WGeSi, (001) thin film, approximately 12 Å in thickness, {101}-oriented with respect to the parent tetragonal axes; DFT (PBE); N(E) within ~0.2 eV of E$_{F}$: 0.419 states/eV per atom
hcp Pb; WC; N(E) within ~0.2 eV of E$_{F}$: 0.530 states/eV per atom; average v$_{F}$: 11.90 10⁵ m/s
D019 WIr$_{3}$ in P6$_{3}$/mmc, (0001) slab, 8.8-Å-thick slab; rev-vdW-DF2; N(E) within ~0.2 eV of E$_{F}$: 0.740 states/eV per atom
orthorhombic titanium niobium oxide (TiNbO$_{4}$) in Pnc2, (010) slab, 7.0-Å-thick slab; DFT (PBE); N(E) within ~0.2 eV of E$_{F}$: 0.420 states/eV per atom; spin polarisation in the vicinity of the Fermi level: -8.68 %; maximum local spin moment: 0.122 Bohr magnetons
orthorhombic Mn-Co-Pd-Ni compound MnCoPdNi in Pmm2, (110) slab, 4.2-Å-thick slab; DFT (PBEsol); N(E) within ~0.2 eV of E$_{F}$: 1.114 states/eV per atom; spin polarisation in the vicinity of the Fermi level: -62.82 %; maximum local spin moment: 3.703 Bohr magnetons
FeSi-type CrSi, (001) slab, 9.2-Å-thick slab; DFT (PBE) (remark: doubtful); N(E) within ~0.2 eV of E$_{F}$: 0.807 states/eV per atom; spin polarisation in the vicinity of the Fermi level: 14.35 %; maximum local spin moment: 1.764 Bohr magnetons
D019 Fe$_{3}$Ga in P6$_{3}$/mmc, (0001) slab, 8.2-Å-thick slab; DFT (PBEsol); N(E) within ~0.2 eV of E$_{F}$: 0.825 states/eV per atom; spin polarisation in the vicinity of the Fermi level: -42.91 %; maximum local spin moment: 2.448 Bohr magnetons
W-Ir compound WIr, (100) thin film, approx. thickness 11 Å, Ru instead of the outermost Ir; DFT (LDA); N(E) within ~0.2 eV of E$_{F}$: 0.833 states/eV per atom
ε-Fe, (10$\bar{1}$0) slab, 12.8-Å-thick slab; revPBE (remark: doubtful); N(E) within ~0.2 eV of E$_{F}$: 1.744 states/eV per atom
rhombohedral scandium vanadium carbide (ScVC$_{2}$) in R$\bar{3}$m, (11$\bar{2}$0) slab, 4.6-Å-thick slab; DFT (PBE); N(E) within ~0.2 eV of E$_{F}$: 0.576 states/eV per atom
monoclinic indium gallium antimonide (InGaSb$_{2}$) in Cm, (010) slab, 5.7-Å-thick slab; DFT (PBEsol) (remark: doubtful); N(E) within ~0.2 eV of E$_{F}$: 0.395 states/eV per atom
Pt2Si in Pnma, (010) surface, 7.3 Å film; WC (remark: doubtful); N(E) within ~0.2 eV of E$_{F}$: 0.320 states/eV per atom
orthorhombic titanium silicide (TiSi) in Cmmm, (010) slab, 12.6-Å-thick slab; DFT (PBE); N(E) within ~0.2 eV of E$_{F}$: 0.688 states/eV per atom
rhombohedral Pt-Cu compound PtCu$_{4}$ in R$\bar{3}$m; DFT (PBEsol); N(E) within ~0.2 eV of E$_{F}$: 0.340 states/eV per atom
ZrTiSi2, (010) film, about 14 Å thick (on the ordered crystal's own axes), with Ta for the outermost Zr; DFT (r2SCAN); N(E) within ~0.2 eV of E$_{F}$: 0.517 states/eV per atom
fcc Pd, (111) slab, 9.1-Å-thick slab; DFT (r2SCAN); N(E) within ~0.2 eV of E$_{F}$: 2.159 states/eV per atom